First-principles data

At the DFT-PBEsol level, Sc2Zr6SO (space group Fm-3m) shows an average DOS within approximately ±0.2 eV of the Fermi level of 0.718 states/eV per atom.
According to PBEsol+SOC, CeBr3 (space group P63/m) has a magnetization M of 0.23 Bohr magnetons per atom.
At the MACE-MPA-0 (machine-learned potential) level, Au2BaSiSe4 (space group I222, No. 23) shows a mean atomic volume of 29.0 Å³ per atom.
At the DFT-HSE06 level, the Mn-Pt-Au compound Mn5Pt4Au (space group P4/mmm, No. 123) (ferromagnetic configuration) (remark: doubtful: it includes the strain energy of another functional's geometry) shows a formation energy per atom of -0.69 eV/atom.
At the PET-MAD-S 1.6 (machine-learned potential) level, Hg5BeS4Te2 (space group P3m1, No. 156) shows an elastic stiffness coefficient c44 of 12.70 GPa, a Poisson's ratio (Voigt–Reuss–Hill average) of 0.363, an isotropic aggregate VP of 3.150 km s⁻¹, a transverse sound velocity vt of the polycrystalline aggregate of 1.459 km s⁻¹ and a Debye temperature derived from elastic moduli of 163.3 K.
According to PBEsol+DMFT, silver chromium manganese selenide (AgCr4MnSe8) (space group F-43m, No. 216) (-2.4% equibiaxial strain in (001), other strain components zero) has a calculated electronic band gap of 0.00 eV.
According to DFT-r2SCAN, ordered CaAuGa1.5Al0.5 (space group Cm, No. 8) (+3.6% [100] uniaxial strain, lateral dimensions fixed) has an average nearest-neighbour interatomic distance of 2.746 Å, a shortest Al–X distance (X in the first shell) of 2.632 Å and a longest Al–X distance (X = first-shell neighbor) of 2.951 Å.
At the DFT-r2SCAN level, the Ta-Co-Ni compound TaCoNi2 (space group Amm2, No. 38) (-1.5% (001) biaxial strain) shows a longest Ni–X distance (X = first-shell neighbor) of 2.678 Å and a perpendicular strain ε⊥ along the (001) normal of 1.248 %.